Within WC, BiCoS (space group Pmn2_1) (biaxially strained by +2.25% in the (010) plane) is found to have a N(E) within ~0.2 eV of E_F of 0.388 states/eV per atom.